Simulation summary

We ran PET-MAD-S 1.6 (machine-learned potential) on tetragonal PtW₈ (space group I4/mmm) (remark: without LO-TO splitting) and found that its highest Γ-point phonon frequency is 206 cm⁻¹.